At the r²SCAN level, Si on the W site at the (103)[010] symmetric tilt grain boundary in C11b WSi₂ (on an W site 2.0 Å from the boundary plane, one antisite atom per 1.00 nm²) (remark: not checked against measurements) shows an impurity segregation energy with respect to a substitutional lattice site in bulk WSi₂ (negative if bound) of -1.36 eV.